Computed values

compound & symmetry & case & method & result \\
\hline
MnNi12Ag3 & P4/mmm, tetragonal & - & PBEsol+DMFT & largest lasting moment of a d shell in the paramagnet 3.341 μB; largest instantaneous moment of a d shell 3.541 μB \\
Ta3VC4 & Pm-3m, cubic & +1.6% uniaxial strain along [001] & PBEsol+DMFT & largest lasting moment of a d shell in the paramagnet 0.327 μB; largest instantaneous moment of a d shell 1.809 μB; mass enhancement of the quasiparticles 1.202 \\